Computed values

Q: What does HSE06 on r²SCAN geometries give for a Zn atom (bonded to 4 O; to 5 O without the defect; 2.03 Å from the defect) at an O vacancy (charge +2; the missing O was bonded to 2 In, 1 Ga and 1 Zn; nearest metals Zn at 2.0 Å, Ga at 2.5 Å, In at 2.6 Å, In at 2.7 Å and Ga at 2.8 Å) in amorphous indium gallium zinc oxide with an atomic ratio of In:Ga:Zn = 2:1:2 (remark: such values missed their lab check; a learned potential made the glass; the sign means little, as η is near 1)?
A: The ⁶⁷Zn NQCC (C_Q) is 22.0 MHz.

Q: What does ωB97M-V with measured sublimation enthalpies and rev-vdW-DF2's formation energy of the solid give for the reaction Ti(N(CH3)2)3Cp(g) + 2 H2(g) + 2 SiH4(g) → TiSi2(s) + 3 HCN(g) + 8 CH4(g) (remark: this method missed its lab check)?
A: The ΔH_298K for the reaction is -3.14 eV.